We ran rev-vdW-DF2 on ClF·HF (space group P21/m) and found that its volume is 15.3 Å³ per atom.